Calculated properties

Within SevenNet-l3i5 (machine-learned potential), Al7P3As4 (C2) (+2% biaxial strain in the (001) plane, other dimensions held) is found to have an energy relative to the unstrained cell of 9.221 meV/atom and a mean in-plane stress, positive in tension of 3.166 GPa. MgZnSi2N4 (P21) (uniaxial [100] strain of +1.6%) was studied in PBEsol, where its energy relative to the unstrained cell equals 2.252 meV/atom and its uniaxial stress, positive in tension equals 4.434 GPa. ordered Ge0.5Si0.5O2 (P321) (uniaxial [0001] strain of +2%) was studied in rigid-ion Morse (force field), where its energy relative to the unstrained cell equals 3.858 meV/atom and its uniaxial stress, positive in tension equals 3.438 GPa. Within PBE, ordered Mg0.375Zn0.625O (Pm) (under biaxial strain of +2% in the (001) plane) is found to have an energy relative to the unstrained cell of 4.312 meV/atom and a mean in-plane stress, positive in tension of 2.849 GPa. Within SevenNet-l3i5 (machine-learned potential), RhPtCu6 (P-6m2) (under biaxial strain of +1% in the (10-10) plane) is found to have an energy relative to the unstrained cell of 1.551 meV/atom and a mean in-plane stress, positive in tension of 1.982 GPa. HfZrCu2Si4 (P4mm) (under biaxial strain of +2% in the (001) plane) was studied in PET-OMat-S (machine-learned potential), where its energy relative to the unstrained cell equals 9.886 meV/atom and its mean in-plane stress, positive in tension equals 4.972 GPa. O3-type NaCrS2 (under biaxial strain of -3% in the (0001) plane) was studied in MACE-MPA-0 (machine-learned potential), where its energy relative to the unstrained cell equals 17.23 meV/atom and its mean in-plane stress, positive in tension equals -5.104 GPa. LaLuSc2O6 (P-3m1) (+0.5% biaxial strain in the (0001) plane) was studied in CHGNet 0.3.0 (machine-learned potential), where its energy relative to the unstrained cell equals 0.446 meV/atom and its mean in-plane stress, positive in tension equals 0.907 GPa. Sc4InN5 (R-3m) (-1% biaxial strain in the (0001) plane) was studied in MACE-MPA-0 (machine-learned potential), where its energy relative to the unstrained cell equals 3.435 meV/atom and its mean in-plane stress, positive in tension equals -4.745 GPa. Within LDA, Pb2SnO3 (P21/m) (uniaxial [100] strain of -3.6%) is found to have an energy relative to the unstrained cell of 1.783 meV/atom and a uniaxial stress, positive in tension of -0.887 GPa. Within PET-OMat-S (machine-learned potential), Hf2TiVO8 (C2/m) (-1.6% biaxial strain in the (001) plane) is found to have an energy relative to the unstrained cell of 5.624 meV/atom and a mean in-plane stress, positive in tension of -4.940 GPa. Within CHGNet 0.3.0+D3(BJ) (machine-learned potential), Ca2SnO4 (Pbam) (sheared by +3.6% between the [100] and [010] axes) is found to have an energy relative to the unstrained cell of 3.151 meV/atom and a shear stress of 2.136 GPa. An ultrathin sheet of BiSbSTe2 (strained +1% along both in-plane axes) was studied in CHGNet 0.3.0 (machine-learned potential), where its energy relative to the unstrained cell equals 0.443 meV/atom and its mean in-plane stress, positive in tension equals 0.236 N/m. CuInAsCl (I212121) (under biaxial strain of +1% in the (100) plane) was studied in LDA, where its energy relative to the unstrained cell equals 0.693 meV/atom and its mean in-plane stress, positive in tension equals 0.465 GPa. Within PET-MAD-S 1.6 (machine-learned potential), Ta2NbW2C5 (R-3m) (under biaxial strain of -3% in the (0001) plane) is found to have an energy relative to the unstrained cell of 26.40 meV/atom and a mean in-plane stress, positive in tension of -13.67 GPa. Within MACE-MPA-0 (machine-learned potential), LaAgSTe (P21/c) (under biaxial strain of +0.8% in the (010) plane) is found to have an energy relative to the unstrained cell of 0.846 meV/atom and a mean in-plane stress, positive in tension of 0.644 GPa. Within PBEsol, BaCaNb2O6 (P4/mmm) (under biaxial strain of -0.75% in the (110) plane) is found to have an energy relative to the unstrained cell of 1.484 meV/atom and a mean in-plane stress, positive in tension of -2.263 GPa. Within EAM (force field), ordered W0.125Mo0.875 (P2/m) ((100) biaxial strain, ε_∥ = +1.6%, ε_⊥ = 0) is found to have an energy relative to the unstrained cell of 15.09 meV/atom and a mean in-plane stress, positive in tension of 9.272 GPa. MgCd3Zn2S6 (P3m1) ((0001) biaxial strain, ε_∥ = +2%, ε_⊥ = 0) was studied in PET-OMat-S+D3(BJ) (machine-learned potential), where its energy relative to the unstrained cell equals 7.530 meV/atom and its mean in-plane stress, positive in tension equals 2.550 GPa. A sheet of TiReS4 (+1.5% biaxial strain in its plane) was studied in CHGNet 0.3.0 (machine-learned potential), where its energy relative to the unstrained cell equals 1.009 meV/atom and its mean in-plane stress, positive in tension equals 0.512 N/m. Within SevenNet-0 (machine-learned potential), Sr3TiRu2O9 (Cmmm) (+0.75% uniaxial strain along [100]) is found to have an energy relative to the unstrained cell of 0.364 meV/atom and a uniaxial stress, positive in tension of 1.261 GPa. An ultrathin sheet of Sb2Se2Te (strained -1.5% along both in-plane axes) was studied in LAK, where its energy relative to the unstrained cell equals 3.938 meV/atom and its mean in-plane stress, positive in tension equals -1.381 N/m. ZrO2 (Pca21) (+0.5% biaxial strain in the (001) plane) was studied in PET-OMAD-S (machine-learned potential), where its energy relative to the unstrained cell equals 0.754 meV/atom and its mean in-plane stress, positive in tension equals 2.144 GPa. Within LDA, GeSb2Se4 (R-3m) (sheared by +1.12% between the [11-20] and [0001] axes) is found to have an energy relative to the unstrained cell of 0.409 meV/atom and a shear stress of 0.494 GPa.